| Compound | Symmetry | System | Method | Remark | Result |
|---|---|---|---|---|---|
| AgIrCl6 | C2 | - | r2SCAN+rVV10 | - | average on-site harmonic force constant for silver 101 N/m; average on-site harmonic force constant for iridium 373 N/m; average on-site harmonic force constant for chlorine 97 N/m |
| AgPb4O4Cl | P4/n, no. 85 | - | r2SCAN+rVV10 | without LO-TO splitting | highest optical phonon frequency at Γ 555 1/cm |
| NaSi3BO8 | P-1 | at 600 K | r2SCAN | - | lattice contribution to the thermal conductivity 2.3 W/m-K; isotopically pure lattice thermal conductivity 2.4 W/m-K; κ_lat (grain size 100 nm) 2.2 W/m-K; lattice contribution to the thermal diffusivity 0.77 mm²/s; ρc_v 3.06 MJ/(m³ K); anharmonic phonon linewidth as a percentage of phonon frequency (weighted by heat capacity) 5.4 |
| zirconium(IV) nitride (Zr3N4) | Fd-3m, no. 227 | - | r2SCAN | - | average on-site harmonic force constant for zirconium 276 N/m; average on-site harmonic force constant for nitrogen 205 N/m |